Calculated properties

We ran PBEsol on NdNi4Cu [Cmmm] (under biaxial strain of +1.5% in the (001) plane) (remark: doubtful: the cells may be in different spin or electronic states, so their differences needn't come from the stated change) and found that its minimum first-shell coordination distance d_min of Nd is 2.793 Å.